Crystal & Space group & System & Functional & Calculated smallest direct gap [eV] & observed \\
\hline
W$_{2}$Se$_{3}$Te & P2$_{1}$/m & 2D sheet, N = 2 layers & HSE06 & 1.759 & - \\
Al$_{2}$NP & P3m1 & (11-20) face, slab thickness = 5.2 Å & HSE06 & 2.491 & - \\
diamond cubic Si & Fd-3m & (111) surface, 9.5 Å film, hydrogen-capped & HSE06 & 2.543 & bulk Si (diamond, Fd-3m): smallest direct gap = 3.4 eV (approximate) \\
Ga2AlPAs2 & P3m1 & (11-20) surface, 4.0 Å film & PBE & 1.923 & - \\